DFT results

compound; case; functional; remark; result
CH3CNCH3(ads) → CH3CNCH2(ads) + H(ads) on Al/Cu-terminated θ-CuAl2(101); -; RPBE//rev-vdW-DF2; -; activation barrier from the adsorbed reactant 1.19 eV
gaseous Ga(OH)(Me-amd)2⁻; doublet, rearranged, anion of: bis(N,N'-dimethylacetamidinato)(hydroxo)gallium; ωB97X-D3(BJ); the ion is at best metastable; "Ga-O distance 1.870 Å; shortest Ga-N distance 1.946 Å"